Calculated properties

## Pd13Tl9 in P-3m1, neutral missing Pd atom (VPd) (site 4 of 4), 44-atom cell
PBEsol results
near-Fermi-level density of states (DOS, window half-width ≈ 0.4 eV): 0.372 states/eV per atom

## Pt5SnP in P4/mmm, neutral Pt vacancy (12-fold site), 28-atom cell, from the pure elements
HSE06 results
remark: doubtful: it includes the strain energy of another functional's geometry
E_f: 0.46 eV

## CaCuAs in P-6m2, (11-20) surface plane, 8.1 Å film
r2SCAN results
surface energy σ: 1.07 J/m²

## L12 Pd3Sn in Pm-3m, Mo substituting for Sn, 1 in 8
optB88-vdW results
remark: doubtful: the moment doesn't fit the electron count, so bands are partly filled on this k-mesh
net spin magnetic moment per cell: 1.486 μB
largest local spin magnetic moment μ_spin: 0.850 μB

## Se2Te in C2
r2SCAN+rVV10 results
remark: doubtful
threshold energy for strong absorption (10 per micrometer): 1.212 eV

## La2Te3 in Fddd
PBEsol results
enthalpy of formation: -1.48 eV/atom
measured: La2Te3 (I-43d): formation enthalpy -1.5 eV/atom (298 K)

## LiTiSi2O6 clinopyroxene in C2/c, (0 0 1) surface plane, 9.9 Å film
r2SCAN results
electron affinity χ: 4.81 eV

## HfCrAl6 in P4/mmm, neutral Cr-on-Hf antisite, 32-atom cell
MS-PBEl results
near-Fermi-level density of states (DOS, window half-width ≈ 0.4 eV): 0.371 states/eV per atom
spin polarisation near the Fermi level: -16.05 %
net spin magnetic moment per cell: 10.94 μB
largest local spin magnetic moment μ_spin: 2.651 μB

## Co7Ag3 in Amm2
r2SCAN results
enthalpy of formation: 0.28 eV/atom

## AgCu2Al4 in R-3m, neutral missing Cu atom (VCu), 28-atom cell, from the pure elements
LDA results
remark: doubtful: it includes the strain energy of another functional's geometry
E_f: 0.98 eV

## MnFe6Ge6 in P6/mmm, (10-11) surface plane, 3.8 Å film
r2SCAN results
remark: doubtful
surface energy σ: 1.27 J/m²

## Hf3ZrCN2 in R3m, P atom occupying a N lattice site (PN) (next to 6 Hf), 1 in 8
r2SCAN+rVV10 results
substitution energy: 2.59 eV

## In5As3PSb in P1
MACE-MPA-0 (machine-learned potential) results
volume: 30.1 Å^3/atom

## Ru2IrRhCo in C2/c
PBEsol results
volume: 12.9 Å^3/atom

## Au2Ag in I4/mmm, Li atom occupying an Ag lattice site (LiAg), 1 in 9
PBEsol results
near-Fermi-level density of states (DOS, window half-width ≈ 0.4 eV): 0.269 states/eV per atom

## K2NiO2 in I4/mmm, (1 1 0) surface plane, 5.5 Å film
r2SCAN results
electron affinity χ: 2.30 eV